chemisorbed O on 1 ML of Pt on Cu-covered Pd(111) strained by +0.8%
functional: BEEF-vdW (VASP, free layers: 2, k points: 12, layers: 4)
O chemisorption energy at 1/4 ML: -0.86 eV

O/Tc(1 ML)/Ir/Re(0001)
functional: r²SCAN (VASP, free layers: 2, layers: 4)
O chemisorption energy at 1/4 ML: -3.97 eV
Φ(1/4 ML) − Φ(clean): -0.06 eV

atomic oxygen on the Th(111) surface
functional: r²SCAN (our DFT code, four layers)
O chemisorption energy at 1/4 ML: -5.55 eV
vertical vibrational frequency of oxygen at a coverage of 1/4 monolayer: 350 cm^-1

O/Co/Co/Cu(111)
functional: BEEF-vdW (VASP, free layers: 3, k points: 12, layers: 6)
O chemisorption energy at 1/4 ML: -2.46 eV